First-principles data

CdVAsO6 (Cm, no. 8); r2SCAN+rVV10; density 5.21 g/cm³; energy above competing phases 84 meV/atom; cohesive energy 4.76 eV/atom
NiPdO(PO4) (C2/c); r2SCAN+U; formation energy -1.57 eV/atom
CoO (cobalt(II) oxide) (C2/m, no. 12); r2SCAN+U; net magnetic moment 0.00 μB/atom
CaRu2O6 (P-31m); r²SCAN; volume 12.7 Å³/atom
Ta3NiN (Cmcm, no. 63); r²SCAN; density 14.98 g/cm³; energy above competing phases 80 meV/atom; cohesive energy 7.37 eV/atom; states at Fermi level 0.75 per eV per atom
KLiFe2O4 (P-62c, no. 190); r²SCAN; formation energy -1.84 eV/atom
CrV2AsSe2 (Cmcm, no. 63); r²SCAN; volume 17.8 Å³/atom
Cs3Y7Se12 (Pnnm); r2SCAN+rVV10; formation energy -2.13 eV/atom
Ba2YPaO6 (R-3, no. 148); r²SCAN; volume 16.8 Å³/atom
Ca2Fe2O5 (dicalcium ferrite) (Ima2, no. 46); GGA-PBE; net magnetic moment 0.00 μB/atom
CaIr4Ga4 (I4/mmm, no. 139); r²SCAN; net magnetic moment 0.00 μB/atom
AgMnF3 (Pmn21); r2SCAN+U; largest atomic moment 4.21 μB; magnetisation 0.00 T; lead of parallel spins over the best other order -9 meV per magnetic atom
LaSbTe (Pnma); GGA-PBE; density 6.75 g/cm³; energy above competing phases 25 meV/atom; cohesive energy 4.37 eV/atom
RbCr5S8 (C2/m, no. 12); r²SCAN; largest atomic moment 2.73 μB; magnetisation 0.00 T; lead of parallel spins over the best other order -12 meV per magnetic atom
CrMoO3 (R3c, no. 161); r2SCAN+U; largest atomic moment 2.36 μB; magnetisation 0.00 T; lead of parallel spins over the best other order -87 meV per magnetic atom
BOF (Cmc21); HSE06+D3; calculated band gap 8.92 eV